Computed values

amorphous InGaZnO₄ with a low mass density of 5.53 g cm⁻³, O atom (neighbours Ga at 1.85 Å (which has 4 O), Zn at 2.00 Å (4 O), In at 2.06 Å (4 O); 2.88 Å from the defect) at interstitial H (charge -1; as H on metal; nearest metals Zn at 1.7 Å, In at 1.9 Å, Ga at 3.1 Å, Ga at 3.4 Å and Zn at 3.4 Å) by r2SCAN (remark: not checked against measurements; a learned potential made the glass; usually not the lowest form at this charge; without the cell's charged background, about 0.2 eV higher per unit of positive charge; with the core hole its sign may differ) → O 1s binding energy shift in the initial-state approximation, relative to the O mean in the pristine film -0.57 eV, O 1s binding energy shift in the initial-state approximation, relative to the same atom without the defect -0.56 eV
amorphous ternary oxide containing indium and zinc in a mole ratio of 1 to 1, In atom (bonded to 6 O; to 5 O without the defect; 3.01 Å from the defect) at interstitial H (charge +1; as a hydroxyl; nearest metals In at 2.6 Å, Zn at 2.6 Å, In at 2.7 Å, In at 2.9 Å and In at 3.0 Å) by LAK on r2SCAN geometries (remark: such values missed their lab check, which had only other elements; a learned potential made the glass; includes a lasting rearrangement of the glass) → C_Q(¹¹⁵In) -146 MHz
RuF_ads + H_ads -> Ru_ads + HF_ads on RuAl(100) (Al-terminated) by harmonic transition-state theory on RPBE//rev-vdW-DF2 (remark: an earlier saddle may be higher) → log10 of the forward rate coefficient in s⁻¹ per surface site at 200 °C, for unit coverages of the reactants -2.4, log10 of the forward rate coefficient in s⁻¹ per surface site at 300 °C, for unit coverages of the reactants 0.3, log10 of the forward rate coefficient in s⁻¹ per surface site at 400 °C, for unit coverages of the reactants 2.1, base-10 logarithm of the per-site reverse rate constant in s⁻¹ at 300 °C and unit coverages 10.0
isolated neutral Ru–Xe diatomic system, lowest state identified, spin-unrestricted SCF by scalar-relativistic Hartree-Fock (remark: unlike r2SCAN's) → difference between the numbers of majority- and minority-spin electrons at 0.5 Å 2, difference between the numbers of majority- and minority-spin electrons at 2.2 Å 4, difference between the numbers of majority- and minority-spin electrons at 2.4 Å 4